Simulation summary

According to r²SCAN, Sc$_{3}$Ni$_{4}$Sn$_{4}$ (Immm) has a nearest neighbours (Ni–Sn) of 2.47 Å and a nearest neighbours (Sc–Ni) of 2.89 Å.